Computed values

| Formula | Space group | System | Theory | Lattice thermal conductivity (κxx + κyy + κzz)/3 at 200 K (r2SCAN, BTE) [W/mK] | Lowest principal lattice thermal conductivity at 200 K from the phonon Boltzmann equation with r2SCAN force constants [W/mK] | κL anisotropy (max/min) at 200 K from the r²SCAN phonon BTE | r2SCAN Boltzmann-equation mean phonon linewidth relative to frequency at 200 K [%] | Fractional contribution of intermode tunnelling to κph at T = 200 K from the phonon Boltzmann equation in r2SCAN [%] |
|---|---|---|---|---|---|---|---|---|
| PbFrI3 | No. 63 | temperature: 200 | Boltzmann equation in r2SCAN+rVV10 | 0.68 | 0.42 | 2.27 | 3.8 | 13 |